Computed values

We ran DFT (r2SCAN) on a silver substitutional on palladium (Ag_Pd) in L12 Pd3Sn [Pm-3m] (1/24 substitution) and found that its length of lattice vector a is 4.008 Å, its average distance from the impurity site to the 12 nearest atoms is 2.852 Å and its relative change in mean atomic volume is 0.424 %. When Rh2B [Pnnm] is calculated with DFT (r2SCAN), the length of lattice vector a is 4.554 Å, the b is 4.950 Å, the lattice parameter c is 3.174 Å, the calculated density is 10.05 g/cm³, the average nearest-neighbor distance is 2.099 Å and the minimum distance between any two atoms is 2.099 Å. When Mn substituting for Cu (site 1 of 3) in AuCu6Sn5 [P-6m2] (1 in 18) is calculated with DFT (r2SCAN), the length of lattice vector a is 4.093 Å, the lattice parameter c is 15.18 Å, the average distance from the impurity site to the 8 nearest atoms is 2.701 Å and the relative change in mean atomic volume is 0.762 %. When PtPd3In4 [R-3m] is calculated with DFT (r2SCAN), the length of lattice vector a is 4.625 Å and the lattice parameter c is 22.68 Å. We ran DFT (r2SCAN) on Rh3Zn2Al [Cmmm] and found that its length of lattice vector a is 4.213 Å, its b is 12.63 Å, its lattice parameter c is 5.968 Å, its calculated density is 9.756 g/cm³, its average nearest-neighbor distance is 2.569 Å and its minimum distance between any two atoms is 2.562 Å. We ran DFT (r2SCAN) on Bi substituting for Cd (site 1 of 2) in MgCd3Te4 [Amm2] (16.7% Bi) and found that its length of lattice vector a is 4.581 Å, its b is 9.433 Å, its lattice parameter c is 13.30 Å, its average distance from the impurity site to the 4 nearest atoms is 3.098 Å and its relative change in mean atomic volume is 3.021 %. When an aluminum substitutional on zinc (Al_Zn) in K2ZnGe2O6 [C2221] (1/4 substitution) is calculated with DFT (r2SCAN), the length of lattice vector a is 6.463 Å, the b is 9.702 Å, the lattice parameter c is 10.87 Å, the average distance from the impurity site to the 4 nearest atoms is 1.773 Å and the relative change in mean atomic volume is 0.723 %. We ran DFT (r2SCAN) on a magnesium substitutional on scandium (Mg_Sc) (next to 2 As, 3 P and 1 Sb) in Sc6P3As2Sb [P-1] (1/18 substitution) and found that its length of lattice vector a is 3.850 Å, its b is 7.778 Å, its lattice parameter c is 8.652 Å, its average distance from the impurity site to the 6 nearest atoms is 2.769 Å and its relative change in mean atomic volume is 0.290 %. We ran DFT (r2SCAN) on an antimony substitutional on nickel (Sb_Ni) in HfNi2Si2 [I4/mmm] (1/10 substitution) and found that its length of lattice vector a is 3.744 Å, its lattice parameter c is 9.881 Å, its average distance from the impurity site to the 4 nearest atoms is 2.546 Å and its relative change in mean atomic volume is 3.828 %. When BiTeS [C2/m] is calculated with DFT (PBEsol), the length of lattice vector a is 14.78 Å, the b is 4.262 Å, the lattice parameter c is 5.627 Å, the calculated density is 6.918 g/cm³, the average nearest-neighbor distance is 2.758 Å and the conventional unit-cell parameter β is 93.13 °. When InAlTe3 [R3m] is calculated with r²SCAN+rVV10, the length of lattice vector a is 4.129 Å and the lattice parameter c is 29.54 Å. We ran DFT (r2SCAN) on a silicon substitutional on aluminum (Si_Al) in Au2Zn2Al [P2/c] (1/6 substitution) and found that its length of lattice vector a is 4.396 Å, its b is 9.008 Å, its lattice parameter c is 6.331 Å, its average distance from the impurity site to the 12 nearest atoms is 2.918 Å and its relative change in mean atomic volume is 0.133 %.